At the r²SCAN level, titanium-site yttrium (YTi) in anatase titanium dioxide (I41/amd) (charge -1, atom: Ti with 6 O at 1.91 to 2.00 Å, 3.1 Å from the defect) shows a net Bader charge on Ti in the ground state of 2.32 e and a Δq_Bader(Ti) relative to the pristine bulk of -0.01 e.
At the r2SCAN on r2SCAN+rVV10 geometries level, a Ti atom (bonded to 4 N, and to Ir of the surface) of intact adsorbed Ti(NMe2)4 on bare (111)-oriented iridium surface (areal coverage of 0.98 per square nanometer) shows a net Bader charge of the titanium atom in the ground state of 1.93 e, a Bader charge on Ti in the core-hole state, including the charge of the hole of 1.59 e and a number of electrons gained by the adsorbate on core-hole formation from Bader analysis, which overestimates the charge transfer of 1.03.
According to r2SCAN on r2SCAN+rVV10 geometries, a surface Ti atom (bonded to H and 7 Si, and to C of the adsorbate; 0.1 Å below the adsorbate-free surface's top heavy atom) beside reacted Ta(NtBu)(NEt2)3 (split into C12H29N3Ta (on Si and Ti) and C4H10N (on Si and Ti)) on bare C54-TiSi2(001) (coverage 0.64 per nm²) (remark: the thin slab distorts; the surface is metastable, as it has a lower form; other products may be lower) has a net Bader charge of the titanium atom in the ground state of 1.18 e and a Bader charge on Ti in the core-hole state, including the charge of the hole of 0.77 e.
According to r²SCAN, a Ti atom (bonded to 5 N at 1.99 to 2.25 Å and 1 O at 2.06 Å; bonded to the added N; in the electrode's outer plane) at interstitial N (1.2 Å outside the electrode's outer plane) in a stack of amorphous HfO2 capacitor with TiN(001) electrodes and 5.2 excess O atoms per nm² (remark: one small model of the interface; the stack has a lower, rebuilt form; includes a wider rearrangement of the stack) has a ground-state net Bader charge on the titanium atom of 2.01 e.
At the r²SCAN level, an added Ti atom in a-Ti35Al15N50 (relaxed from the largest voids, site-averaged) (remark: a learned potential made the glass) shows a Bader effective charge of Ti at its stable site, positive for electron loss of 1.72 e, a Bader volume of Ti at its equilibrium site of 9.3 Å³, a Ti magnetic moment at the energy minimum of 0.1 μB and a shortest Ti–X distance (X = any atom), relaxed geometry of 1.97 angstrom.
At the r2SCAN on r2SCAN+rVV10 geometries level, a surface Ti atom (bonded to 5 N, and to Cl of the adsorbate; 0.1 Å below the adsorbate-free surface's top heavy atom) beside intact adsorbed AlMe2Cl on clean TiN(100) (areal coverage of 0.86 per square nanometer) shows a net Bader charge of the titanium atom in the ground state of 1.83 e and a Bader charge on Ti in the core-hole state, including the charge of the hole of 1.45 e.
According to r²SCAN, a Ti atom (bonded to 1 O at 1.98 Å and 5 N at 2.04 to 2.20 Å; 3.1 Å from the defect's centre; in the electrode's outer plane) at C on O's site (0.8 Å outside the electrode's outer plane) in a stack of TiN(001)/m-ZrO2(010)/TiN(001) stack with 5.5 extra O atoms per nm² (remark: one small model of the interface; includes a wider rearrangement of the stack; atoms move off their sites) has a ground-state net Bader charge on the titanium atom of 2.05 e.
At the r2SCAN on r2SCAN+rVV10 geometries level, a Ti atom (in C6H18N3Ti; bonded to 3 N, and to 2 W of the surface) of the adsorbed product of the step Ti(NMe2)4 → Ti(NMe2)3* + NMe2* on bare W(110) (coverage 0.88 per nm²) (remark: the product may have lower forms) shows a net Bader charge of the titanium atom in the ground state of 1.62 e, a Bader charge on Ti in the core-hole state, including the charge of the hole of 1.23 e and a number of electrons gained by the adsorbate on core-hole formation from Bader analysis, which overestimates the charge transfer of 1.19.
At the r2SCAN on r2SCAN+rVV10 geometries level, a Ti atom (in Cl3Ti; bonded to 3 Cl, and to Ru of the surface) of the adsorbed product of the step TiCl4 → TiCl3* + Cl* on bare (0001)-oriented ruthenium surface (areal coverage of 0.99 per square nanometer) (remark: the product may have lower forms) shows a net Bader charge of the titanium atom in the ground state of 1.58 e, a Bader charge on Ti in the core-hole state, including the charge of the hole of 1.25 e and a number of electrons gained by the adsorbate on core-hole formation from Bader analysis, which overestimates the charge transfer of 1.21.
At the r²SCAN level, titanium diffusion by exchange with a vacancy in tantalum carbide (TaC) (Fm-3m) (occupying the Ta lattice site, associated with a missing Ta atom) shows a net Bader charge of the Ti atom in the transition state of 1.66 e, a m_Ti at the TS of 0.0 μB, a V_rel (saddle point) of 4.0 Å³, a minimum Ti-C distance at the transition state of 2.09 angstrom and a minimum Ti-Ta distance at the transition state of 2.61 angstrom.
According to r2SCAN on r2SCAN+rVV10 geometries, a Ti atom (in Cl3Ti; bonded to 3 Cl, and to 3 O of the surface) of the adsorbed product of the step O-H* + TiCl4 → O-TiCl3* + HCl on hydroxylated α-Al2O3(0001) termination with 15.3 μ-OH/nm² (areal coverage of 0.73 per square nanometer) (remark: the product may have lower forms; less sure, as electrons probably drifted into a level that the hole pulls down) has a Bader charge on Ti in the core-hole state, including the charge of the hole of 1.92 e and a number of electrons gained by the adsorbate on core-hole formation from Bader analysis, which overestimates the charge transfer of 0.60.
At the r2SCAN on r2SCAN+rVV10 geometries level, a Ti atom (bonded to 4 Cl, and to O of the surface) of intact adsorbed TiCl4 on amorphous HfO2 with 6.7 OH per nm² (coverage 0.84 per nm²) (remark: one small patch, and a learned potential made the glass; a bond of the surface opens) shows a net Bader charge of the titanium atom in the ground state of 2.08 e, a Bader charge on Ti in the core-hole state, including the charge of the hole of 1.84 e and a number of electrons gained by the adsorbate on core-hole formation from Bader analysis, which overestimates the charge transfer of 0.45.
At the r²SCAN level, interstitial titanium (Ti_i) in tantalum nitride (TaN) (P-6m2) shows a Bader charge on Ti of 1.19 e, a Ti site moment, m(Ti) of 0.0 μB, a relaxation volume ΔV_rel of 26.8 Å³, a shortest titanium-nitrogen distance of 1.90 angstrom and a shortest titanium-tantalum distance of 2.24 angstrom.
At the r²SCAN level, titanium trialuminide (TiAl3) (I4/mmm) (D0_22 structure) shows a Bader charge of Ti (on the site beside 12 Al) of 0.86 e and a Bader charge of Al (on the site beside 4 Ti and 8 Al) of -0.26 e.
According to r²SCAN, Ti substituting for Ta in amorphous Ta75Si25 (mean of the per-site values) (remark: a learned potential made the glass) has a Bader charge on the Ti atom of 1.09 e, a Ti Bader volume of 10.5 Å³, a magnetic moment of the titanium atom, m(Ti) of 0.0 μB and a d_min(Ti–X), X = any neighbouring atom of 2.48 angstrom.
According to r2SCAN+rVV10, a single Ti adatom on free-standing pristine graphene under 6% biaxial tensile strain (at its landing site) has a Bader charge on the Ti atom of 1.26 e and a r_min(Ti–C) of 2.28 angstrom.
According to r²SCAN, substitutional Ti on the Cu site at the (111) intrinsic stacking fault in copper (Cu) (Fm-3m) has a net atomic charge of Ti from Bader analysis, site nearest the fault plane of 1.39 e, a shortest interatomic distance from Ti at the site adjacent to the fault plane (closest site) of 2.566 angstrom, a titanium Bader net charge away from the fault (bulk-like site) of 1.39 e, a Ti nearest-neighbour distance far from the fault plane of 2.565 angstrom and a relaxation volume Ω_rel in the bulk-like region distant from the fault of 5.2 Å³.
At the r2SCAN+rVV10 level, lone titanium adatom on suspended monolayer 1H-MoTe2 with one oxygen dopant replacing an Te atom of the upper face (adatom site after deposition from below) shows a Bader charge on the Ti atom of 1.27 e, a Hirshfeld-partitioned spin magnetization on Ti of 0.08 μB, a total spin moment M_tot of 2 μB, a r_min(Ti–Mo) of 2.52 angstrom and a r_min(Ti–Te) of 2.55 angstrom.
According to rev-vdW-DF2, single titanium adatom on suspended monolayer NbS2 (1H polytype) without defects (at its landing site) has a Bader charge on the Ti atom of 1.39 e, a Hirshfeld-partitioned spin magnetization on Ti of 0.00 μB, a total spin moment M_tot of 0 μB, a r_min(Ti–S) of 2.23 angstrom and a r_min(Ti–Nb) of 3.01 angstrom.
According to r²SCAN, Ti migration by the vacancy mechanism in Nb (Im-3m) (on Nb's site, paired with a vacancy of Nb) has a QTAIM charge of Ti in the ground-state configuration of 0.91 e, a magnetic moment of the titanium atom in the minimum-energy configuration of 0.0 μB, a relaxation volume in the lowest-energy state of -8.9 Å³ and a nearest titanium-niobium separation in the lowest-energy state of 2.86 angstrom.
At the r2SCAN+rVV10 level, single Ti atom on freestanding 1H-WSe2 monolayer with an Se divacancy formed by removing the top and bottom Se atoms of one column (at its landing site) shows a Bader charge on the Ti atom of 1.10 e, a Hirshfeld-partitioned spin magnetization on Ti of 0.00 μB, a total spin moment M_tot of 0 μB and a r_min(Ti–W) of 2.56 angstrom.
At the r²SCAN level, Ti substituting for Ta in amorphous Ru37Ta37N26 (mean of the per-site values) (remark: a learned potential made the glass) shows a Bader charge on the Ti atom of 1.64 e, a Ti Bader volume of 9.3 Å³, a magnetic moment of the titanium atom, m(Ti) of 0.0 μB and a d_min(Ti–X), X = any neighbouring atom of 2.02 angstrom.
At the r²SCAN level, titanium hopping between interstitial positions in ditungsten nitride (W2N) (I41/amd) shows a QTAIM charge of Ti in the ground-state configuration of 1.38 e, a magnetic moment of the titanium atom in the minimum-energy configuration of 0.0 μB, a relaxation volume in the lowest-energy state of 24.6 Å³, a nearest titanium-nitrogen separation in the lowest-energy state of 2.05 angstrom and a nearest titanium-tungsten separation in the lowest-energy state of 2.31 angstrom.
At the r2SCAN on r2SCAN+rVV10 geometries level, a Ti atom (in Cl3Ti; bonded to 3 Cl, and to Ru and 2 Al of the surface) of reacted TiCl4 (split into Cl3Ti (on Al and Ru) and Cl (on Al and Ru)) on clean RuAl(110) (areal coverage of 1.00 per square nanometer) (remark: other products may be lower) shows a net Bader charge of the titanium atom in the ground state of 1.58 e, a Bader charge on Ti in the core-hole state, including the charge of the hole of 1.24 e and a number of electrons gained by the adsorbate on core-hole formation from Bader analysis, which overestimates the charge transfer of 1.21.